Calculated properties

r²SCAN gives AlC₄Ti₆ (#63) a single-crystal elastic constant C11 of 393 GPa, a single-crystal elastic constant C12 of 109 GPa, a single-crystal elastic constant C13 of 103 GPa, a single-crystal elastic constant C22 of 368 GPa, a single-crystal elastic constant C23 of 98.1 GPa and a single-crystal elastic constant C33 of 338 GPa.
r²SCAN predicts that CNbPV (#186) has a single-crystal elastic constant C11 of 388 GPa, a single-crystal elastic constant C12 of 121 GPa, a single-crystal elastic constant C13 of 167 GPa, a single-crystal elastic constant C33 of 412 GPa and a single-crystal elastic constant C44 of 204 GPa.
r²SCAN gives ScZrFe2Si2C (Cm) a single-crystal elastic constant C11 of 262 GPa, a single-crystal elastic constant C12 of 77.6 GPa, a single-crystal elastic constant C13 of 16.8 GPa, a single-crystal elastic constant C22 of 290 GPa, a single-crystal elastic constant C23 of 121 GPa and a single-crystal elastic constant C33 of 222 GPa.
r²SCAN gives Ag₃Ga₂Zn₃ (#12) a single-crystal elastic constant C46 of -10.9 GPa.
r2SCAN+rVV10 predicts that Mo₂O₈Zr (#12) has a single-crystal elastic constant C11 of 66.0 GPa, a single-crystal elastic constant C12 of 37.7 GPa, a single-crystal elastic constant C13 of 6.8 GPa, a single-crystal elastic constant C22 of 150 GPa, a single-crystal elastic constant C23 of 20.9 GPa and a single-crystal elastic constant C33 of 26.3 GPa.
r²SCAN predicts that Ga2Ge2O7 (P21/c) has a single-crystal elastic constant C44 of 54.5 GPa, a single-crystal elastic constant C55 of 60.9 GPa, a single-crystal elastic constant C66 of 57.0 GPa, a single-crystal elastic constant C15 of 28.8 GPa, a single-crystal elastic constant C25 of 17.7 GPa and a single-crystal elastic constant C35 of 14.9 GPa.
r2SCAN+rVV10 predicts that LiPaPdTe₃ (#11) has a single-crystal elastic constant C11 of 45.8 GPa, a single-crystal elastic constant C12 of 23.4 GPa, a single-crystal elastic constant C13 of 23.1 GPa, a single-crystal elastic constant C22 of 106 GPa, a single-crystal elastic constant C23 of 26.6 GPa and a single-crystal elastic constant C33 of 43.8 GPa.
r2SCAN+U gives GaCrMoO6 (P42nm) a single-crystal elastic constant C11 of 286 GPa, a single-crystal elastic constant C12 of 202 GPa, a single-crystal elastic constant C13 of 148 GPa, a single-crystal elastic constant C33 of 452 GPa, a single-crystal elastic constant C44 of 111 GPa and a single-crystal elastic constant C66 of 210 GPa.